According to vdW-DF-cx, Sn2Ge4Te5S [Pm] (remark: doubtful: it includes the strain energy of another functional's geometry) has a ΔE_mix vs. P21/m SnGe2Te3 and P21/m SnGe2S3 of 4.367 meV/atom.
At the vdW-DF-cx level, Sn2Ge4Te3S3 [Pm] (remark: doubtful: it includes the strain energy of another functional's geometry) shows a ΔE_mix vs. P21/m SnGe2Te3 and P21/m SnGe2S3 of 14.95 meV/atom.